Crystal; Symmetry; Case; Theory; Theoretical band gap by G0W0 to which the spectrum is moved [eV]
ordered Sr0.5Ca0.5SiF6; R-3m, no. 166; gap: G0W0, wavelength: 157, thickness: 500; G0W0 from r2SCAN; 12.92